1. HCOF + F⁺ + 2e⁻ channel in the electron ionization of gas-phase CHF2O, parent molecule: difluoromethoxy radical: B2GP-PLYP-D3(BJ)//ωB97X-D3(BJ) (remark: not checked against measurements) thermochemical threshold at 0 K 18.38 eV
2. ionizing electron–SiCl3(NiPr2) collision in the gas phase that yields the SiCl3 cation, a neutral NiPr2 fragment and 2 free electrons: r2SCAN-D4//ωB97X-D3(BJ) (remark: not checked against measurements) thermochemical threshold at 0 K 11.68 eV
3. electron-impact ion-pair formation from gas-phase MnH(CO)3 giving Mn(CO)3⁺ and H⁻: ωB97M-V//ωB97X-D3(BJ) (remark: not checked against measurements; unsure, as CCSD(T) disagrees; a ground state's spin is unsure) thermochemical threshold at 0 K 8.07 eV
4. gas-phase dissociative attachment (e + Ir(PF3)2 → PF3⁻ + Ir(PF3)): PBE0-D3(BJ)//ωB97X-D3(BJ) (remark: not checked against measurements) thermochemical threshold at 0 K 1.85 eV
5. the gas-phase dissociative ionization e⁻ + ZnMe(nBu) → Zn(nBu) + CH3⁺ + 2 e⁻: CCSD(T)//ωB97X-D3(BJ) (remark: not checked against measurements) thermochemical threshold at 0 K 12.98 eV
6. the gas-phase dissociative electron attachment e⁻ + NbF2Cl2 → NbFCl2 + F⁻: B2GP-PLYP-D3(BJ)//ωB97X-D3(BJ) (remark: not checked against measurements) thermochemical threshold at 0 K 2.22 eV
7. dissociative attachment of a free electron to an isolated AuI molecule to form Au⁻ and I: CCSD(T)//ωB97X-D3(BJ) (remark: not checked against measurements; includes a large, rough spin-orbit shift) thermochemical threshold at 0 K 0.03 eV
8. gas-phase dissociative ionization e⁻ + GeMe3Br → GeMe3 + Br⁺ + 2 e⁻: CCSD(T)//ωB97X-D3(BJ) (remark: not checked against measurements) thermochemical threshold at 0 K 15.56 eV
9. electron-impact ion-pair formation from gas-phase TeOF3 giving TeF3⁺ and O⁻: CCSD(T)//ωB97X-D3(BJ) (remark: not checked against measurements) thermochemical threshold at 0 K 9.91 eV
10. gas-phase dissociative ionization e⁻ + Se(NH2)(OiPr) → Se(NH2) + OiPr⁺ (rearranged) + 2 e⁻: CCSD(T)//ωB97X-D3(BJ) (remark: not checked against measurements) thermochemical threshold at 0 K 8.07 eV
11. gas-phase electron–AlCl(SH) collision process yielding the Al(SH)⁺ fragment ion, a neutral Cl atom and 2 free electrons: PBE0-D3(BJ)//ωB97X-D3(BJ) (remark: not checked against measurements) thermochemical threshold at 0 K 11.87 eV
12. the gas-phase dissociative electron attachment e⁻ + IrS2 → IrS + S⁻: PBE0-D3(BJ)//ωB97X-D3(BJ) (remark: not checked against measurements) thermochemical threshold at 0 K 2.02 eV
13. electron-impact ion-pair formation from gas-phase IrOF3 giving IrOF2⁺ and F⁻: CCSD(T)//ωB97X-D3(BJ) (remark: not checked against measurements; some of this molecule's thresholds have a large triples correction) thermochemical threshold at 0 K 9.99 eV
14. PO2 + H⁻ channel of DEA to gaseous PO2H: ωB97M-V//ωB97X-D3(BJ) (remark: not checked against measurements) thermochemical threshold at 0 K 2.66 eV
15. GeBr3 + F⁺ + 2e⁻ channel in the electron ionization of gas-phase GeFBr3: CCSD(T)//ωB97X-D3(BJ) (remark: not checked against measurements) thermochemical threshold at 0 K 22.38 eV
16. gas-phase dissociative ionization e⁻ + TiMe4 → TiMe3 + CH3⁺ + 2 e⁻: r2SCAN-D4//ωB97X-D3(BJ) (remark: not checked against measurements) thermochemical threshold at 0 K 12.83 eV
17. the gas-phase ion-pair formation e⁻ + IrCp(C2Me2)(CO) → Ir(C2Me2)(CO)⁺ + Cp⁻ + e⁻, C2Me2: 2-butyne: B2GP-PLYP-D3(BJ)//ωB97X-D3(BJ) (remark: not checked against measurements) thermochemical threshold at 0 K 9.17 eV
18. gas-phase ion-pair formation e⁻ + SnCl2(NHMe2) → SnCl2⁻ + HNMe2⁺ + e⁻: r2SCAN-D4//ωB97X-D3(BJ) (remark: not checked against measurements) thermochemical threshold at 0 K 7.46 eV
19. gas-phase dissociative electron attachment e⁻ + Ag(Me-amd) → Ag⁻ + Me-amd, Me-amd: N,N'-dimethylacetamidinato: B2GP-PLYP-D3(BJ)//ωB97X-D3(BJ) (remark: not checked against measurements) thermochemical threshold at 0 K 0.88 eV
20. gas-phase dissociative electron attachment e⁻ + C6F14 → n-C4F9 + C2F5⁻, parent molecule: perfluorohexane: B2GP-PLYP-D3(BJ)//ωB97X-D3(BJ) (remark: not checked against measurements) thermochemical threshold at 0 K 1.74 eV
21. the gas-phase dissociative electron attachment e⁻ + C2F5 → CF3CF + F⁻, parent molecule: pentafluoroethyl radical: PBE0-D3(BJ)//ωB97X-D3(BJ) (remark: not checked against measurements) thermochemical threshold at 0 K 1.79 eV
22. the gas-phase ion-pair formation e⁻ + InMe2(AsH3) → InMe(AsH3)⁺ + CH3⁻ + e⁻: CCSD(T)//ωB97X-D3(BJ) (remark: not checked against measurements) thermochemical threshold at 0 K 8.03 eV
23. electron-impact ion-pair formation from gas-phase GeCl2Br2 giving GeCl2Br⁺ and Br⁻: B2GP-PLYP-D3(BJ)//ωB97X-D3(BJ) (remark: not checked against measurements) thermochemical threshold at 0 K 8.23 eV
24. the gas-phase ion-pair formation e⁻ + GaMe2(NH2) → GaMe(NH2)⁺ + CH3⁻ + e⁻: B2GP-PLYP-D3(BJ)//ωB97X-D3(BJ) (remark: not checked against measurements) thermochemical threshold at 0 K 9.52 eV